DFT results

With GGA-PBE, we obtain for InGa2AlSb4 (Cm) a polycrystalline longitudinal sound velocity of 3.897 km s⁻¹, a S-wave velocity of the polycrystalline material of 2.241 km s⁻¹ and a Debye temperature from elastic constants of 234.4 K.